a collision-limit estimate on r2SCAN-D4//PBE0-D3(BJ) gives the gas-phase reaction [WCl5]2 → 2 WCl5 (remark: not checked against measurements; a ground state's spin is unsure; spin-orbit coupling is treated only roughly) an upper bound on log10(k∞/s⁻¹) at 200 °C of 12.5.
transition-state theory on rev-vdW-DF2//r2SCAN+rVV10 gives (cyclopentadienyl)tris(dimethylamido)hafnium adsorbed on a full inhibitor layer of ethanol (bound by EtOH + OH* → C2H5O* + H2O; 5.9 per nm²) on amorphous HfO2 with 6.7 OH per 100 Å² of surface (1.19 nm² of surface per supercell) (remark: not checked against measurements; one patch of a glass that a learned potential made; with estimated vibrations) a log10 of the rate constant for non-dissociative desorption in s⁻¹ at 150 °C of 12.1.
r2SCAN+rVV10 gives polar orthorhombic (Pca21) Hf0.5Zr0.5O2 with Ge on 6.25% of the cation sites ((111) film at 0% biaxial strain, one quasi-random Hf15Zr15Ge2O64 cell, single domain, axis 1 the long one and 3 along the polarization as counted from fluorite) (remark: not checked against measurements) a piezoelectric strain coefficient d33,f of a clamped thin film, normal to the film plane of -3.91 pm/V.
RPBE//rev-vdW-DF2 predicts that the reaction Mo(N(CH3)2)2* + O* → Mo(CH3NCH2)(N(CH3)2)* + OH* on Mo(110) (remark: this method puts whole depositions too far uphill) has a reaction energy with each species adsorbed separately of 0.56 eV.
harmonic transition-state theory on optB88-vdW//rev-vdW-DF2 predicts that the decomposition of surface-bound CH3NHC to surface-bound CH3NC and hydrogen adatom on Co(0001) (remark: the same calculation in rev-vdW-DF2 missed its lab check on barriers) has a log10 kf(200 °C) in s⁻¹ of 1.4, a log10 kf(300 °C) in s⁻¹ of 3.3, a log10 kf(400 °C) in s⁻¹ of 4.7 and a log₁₀(k_−1/s⁻¹), reverse step, per site with θ = 1 for each reacting adsorbate, T = 300 °C of 2.4.
ωB97M-V//PBE0-D3(BJ) predicts that the gas-phase reaction Ni(MeCp)2 + H2O → Ni(MeCp)(OH) + MeCpH (remark: not checked against measurements; the barrier from the reactants' complex may be much higher) has a one-step barrier height in enthalpy at 298 K with respect to the free reactants of 98.7 kJ mol⁻¹, a ΔG‡ (298 K, 1 bar), one step, relative to separated reactants of 144 kJ mol⁻¹, a ΔG‡ (500 K, 1 bar), one step, relative to separated reactants of 175 kJ mol⁻¹ and a ΔG‡ (700 K, 1 bar), one step, relative to separated reactants of 206 kJ mol⁻¹.
r2SCAN+rVV10 predicts that the band of the bend of SiH bonded to Ge and two Si (2 modes per cell) at the reacting site before the step H* + H* → H2(g) (at the two atoms of one dimer (Si-H and Ge-H)) on otherwise adsorbate-free Si(001)(2×1) (computational cell 2.4 nm² in area) has a harmonic freq. (intensity-weighted avg.) of 623 1/cm and a harmonic band position after H → D exchange of 458 1/cm.
scalar-relativistic MP2 gives an isolated Ir⁰–Hg⁰ atom pair (lowest-energy electronic solution found, vs. two non-interacting atoms) (remark: not checked against measurements; lacks spin-orbit coupling, which matters here) a pair potential V(r) at r = 2.4 Å of -0.344 eV and a pair potential V(r) at r = 2.6 Å of -0.615 eV.
self-consistent HSE06 on r2SCAN+rVV10 geometries gives a capacitor at V = 0 (film: wurtzite AlN (0001), both electrodes: NbN (111) with Nb termination) (8 cation layers, mismatch taken up by straining the rock-salt NbN, abrupt interfaces, no domain walls) (remark: the same calculation in HSE06 missed its lab check; an electrode reconstructed; a hybrid is unreliable in the metal) an electron barrier Φe at the interface with negative bound polarization charge of 3.00 eV, an electron SBH at the interface on the head side of the polarization vector of 2.48 eV, a hole barrier Φh at the interface with negative bound polarization charge of 2.65 eV and a depth of the valence-band maximum below the electrode Fermi level (P toward the interface) of 3.18 eV.
r2SCAN+rVV10//rev-vdW-DF2 predicts that the platinum dialuminide(3 3 1) surface (space group #225) (outer planes as cut: Al/Pt/Al/Al at depths of 0.0/0.3/0.7/1.4 Å) (remark: not checked against measurements) has a work function φ of 4.52 eV.
rev-vdW-DF2 gives a single H atom adsorbed on free-standing puckered SnS monolayer (remark: not checked against measurements) a formation enthalpy of the neutral defect with respect to H2(g) of 1.28 eV.
harmonic transition-state theory on optB88-vdW//rev-vdW-DF2 predicts that H atom transfer from adsorbed CH3CH to the Si-terminated (112) surface of tetragonal WSi2, leaving CH2CH* (remark: the same calculation in rev-vdW-DF2 missed its lab check on barriers; the surface itself rearranges) has a log10 kf(200 °C) in s⁻¹ of 2.2, a log10 kf(300 °C) in s⁻¹ of 4.1 and a log10 kf(400 °C) in s⁻¹ of 5.4.
HSE06 gives a Ge dangling bond (backed by three Ge) near the interface of GeO2 on Ge(001) (0.8 Å into the Ge from interface 1, Fermi level at the VBM of Ge, against H2 molecules) (remark: one site in one model; not checked against measurements) a formation energy in charge state +1, referenced to the H-passivated site of 1.16 eV, a formation energy in charge state 0, referenced to the H-passivated site of 0.77 eV and a formation energy in charge state -1, referenced to the H-passivated site of 0.83 eV.
ωB97M-V//ωB97X-D3(BJ) gives the EI fragmentation Ru(CO)4(PF3) + e⁻ → [CO]⁺ + Ru(CO)3(PF3) + 2e⁻ (gas phase) (remark: not checked against measurements) a thermochemical threshold at 0 K of 15.61 eV.
optB88-vdW on rev-vdW-DF2 geometries gives an ordered monolayer of the carboxylic acid C9H18O2 (R-COOH → RCOO* + ½ H2, R = octyl) on bare (100)-oriented copper surface (surface density 3.94 molecules per nm², 1 in each cell) (remark: this kind of calculation missed its lab check; such changes were mostly too negative; noisy by about 0.05 eV) a ΔΦ of -0.78 eV.
PBEsol gives tin-doped tetragonal-phase Hf0.5Zr0.5O2 (P42/nmc), doping level 6.25% of cation sites (in-plane lattice fixed to the polar phase's (001) plane at -2% biaxial strain, most stable orientation of this phase, one Hf15Zr15Sn2O64 special quasirandom structure) (remark: the same calculation in r2SCAN+rVV10 missed its lab check; the tetragonal cell is distorted, and is tetragonal only on average) a direction-averaged clamped-strain static permittivity of 39.6, a zero-frequency relative permittivity along the film normal at constant strain, with the tetrad axis parallel to the normal of 18.8, a smallest principal value of εr^S (static) of 18.7, an intermediate principal clamped static permittivity ε^S of 43.0 and a largest principal low-frequency dielectric constant, clamped (fixed strain) of 56.9.
ωB97M-V//ωB97X-D3(BJ) predicts that gaseous GaMe(OSiMe3) (name: methyl(trimethylsiloxo)gallium) (remark: not checked against measurements) has a vertical ionisation energy (VIE) of 7.53 eV, an adiabatic IP of 6.29 eV, a vertical first electron affinity of 1.11 eV, an adiabatic electron affinity Eea of 1.62 eV and an E(neutral) − E(anion) at the anion's equilibrium geometry of 1.97 eV.
rev-vdW-DF2 predicts that Al(CH3)Br adsorbed on Al-terminated Al3Ta(110) has a shortest interfacial Al–Ta bond, adsorbate Al to surface Ta of 2.69 Å, a minimum Al(ads)-Al(surf) bond distance of 2.86 Å, a shortest interfacial Br–Al bond, adsorbate Br to surface Al of 2.58 Å, a r(Al–Br) within the adsorbate of 2.53 Å, a r(Al–C) within the adsorbate of 1.97 Å and a r(C–H) within the adsorbate of 1.10 Å.
PBEsol predicts that a 5-atom Au cluster on monolayer WSe2 (unreacted with the surface) (remark: the same calculation in r2SCAN+rVV10 missed its lab check; the flat form isn't level) has an energy of the heaped or upright form less the flat-lying form of -0.15 eV.
PBEsol + Boltzmann transport gives hexagonal niobium diboride (remark: the same calculation in r2SCAN missed its lab check) a phonon-limited electrical resistivity along a at 673 K of 22.9 uOhm cm, a phonon-limited electrical resistivity along c at 673 K of 22.0 uOhm cm and an orientationally averaged phonon-limited resistivity at 673 K of 22.6 uOhm cm.
transition-state theory on r2SCAN+rVV10 predicts that the reaction Ru(dmbd)(CO)3 → Ru(dmbd)(CO)2* + CO* (Ru(dmbd)(CO)3 = tricarbonyl(2,3-dimethylbutadiene)ruthenium) at a full inhibitor layer of aniline (bound by aniline → C6H6N* + ½ H2; 1.9 per nm²), less one molecule per cell, on Ru (0001), bare (surface cell area 1.57 nm², p = 10 Pa) (remark: not checked against measurements; an upper limit; with estimated vibrations) has a log10 of the net turnover frequency in s⁻¹ at 150 °C, neglecting competing reactions of 4.2, a log10 of the net turnover frequency in s⁻¹ at 250 °C, neglecting competing reactions of 4.1 and a log10 of the net turnover frequency in s⁻¹ at 350 °C, neglecting competing reactions of 4.1.
r2SCAN gives an In atom (bonded to 5 O; 3.89 Å from the defect) at an O vacancy holding two H (charge +2; as one H on metal and a hydroxyl; the missing O was bonded to 1 In, 1 Ga and 1 Zn; nearest metals In at 2.0 Å, Ga at 2.0 Å, Zn at 2.5 Å, Zn at 2.9 Å and Ga at 2.9 Å) in amorphous InGaZnO4 (cooled at 3 K/ps) (remark: such values missed their lab check, which had only other elements; a learned potential made the glass) a C_Q(¹¹⁵In) of 246 MHz and an EFG tensor asymmetry of 0.53.
B2GP-PLYP-D3(BJ)//ωB97X-D3(BJ) gives the gas-phase dissociation Mo(O)Et → MoO + C2H5 (remark: not checked against measurements) a bond strength (BDE, 0 K) of 2.74 eV.
r2SCAN+rVV10 predicts that the reaction Ru(tmm)(CO)3 → Ru(tmm)(CO)2* + CO (Ru(tmm)(CO)3 = tricarbonyl(trimethylenemethane)ruthenium) at a full inhibitor layer of trichloro(propyl)silane (bound by Si(nPr)Cl3 + H* → SiC3H7Cl2* + HCl; 2.6 per nm²), less one molecule per cell, on amorphous Si3N4 with 4.3 NH2 and 4.3 NH per 100 Å² of surface (1.16 nm² of surface per supercell) (remark: an unconfirmed saddle; one patch of a glass that a learned potential made; the slab has a lower form) has a reacting Ru–N bond distance at the saddle point of 3.55 Å and a reacting Ru–C bond distance at the saddle point of 3.31 Å.